- SnO in Pmn2₁, O vacancy defect: r²SCAN+rVV10 with HSE06 band edges (remark: further charges may be stable) N_unpaired (q = +2) 0.00, N_unpaired (q = +1) 1, N_unpaired (q = 0) 0.00
- HgBeS2 in Pna21, Al on Be's site: DD-RSH-CAM (+/0) charge transition level above the VBM 2.93 eV, (+/0) charge transition level below the CBM 0.02 eV
- Ga2S3 in Imm2, Ga vacancy: HSE (-/3-) charge transition level above the VBM 1.69 eV, (-/3-) charge transition level below the CBM 0.89 eV
- alpha-Al₂O₃ in R-3c, N-on-O substitution paired with a Zr-on-Al substitution: HSE (remark: shallow levels aren't counted) lower limit of the stable charge-state range -2 e
- MgCdTe₂ in P3m1, Te on the Cd site: r²SCAN+rVV10 with HSE06 band edges emission FWHM at room temperature for hole capture in charge state -1 0.51 eV
- ScRhAu₂ in P4/mmm, (001) surface plane, outermost layer half a layer of Au, subsurface ScRh: r²SCAN direction-averaged surface stress (tensile positive) 2.2 N/m
- 2H-AlN, Ge-on-Al substitution paired with a N vacancy defect: HSE (0/2-) charge transition level above the VBM 4.72 eV, (0/2-) charge transition level below the CBM 0.88 eV
- α-MgAgSb, Ag self-interstitial, in the growth that favours it most: r²SCAN with HSE06 band edges formation energy with the Fermi level at midgap 0.73 eV
- CaSnO3 in R-3, Ca vacancy: HSE (2+/+) charge transition level above the VBM 0.75 eV, (2+/+) charge transition level below the CBM 4.05 eV
- InAl3As4 in P-43m, interstitial Al, in the growth that favours it most: r²SCAN with HSE06 band edges (remark: further charges may be stable) formation energy with the Fermi level at midgap 3.48 eV
- Ge₄Se₉ in Pca2₁, S-on-Se substitution, site 4a at 0.18 0.54 0.81, in the growth that favours it most: r²SCAN+rVV10 with HSE06 band edges formation energy E_f of the defect with charge +2 for a Fermi level at the top of the valence band 0.94 eV, formation energy E_f of the defect with charge 0 for a Fermi level at the top of the valence band -0.02 eV
- Mg₂ZnSeS₂ in Cmc2₁, (110) surface plane, outermost layer MgZnSeS, subsurface Mg₂S₂, from the bulk band edges: HSE ionization potential 7.0 eV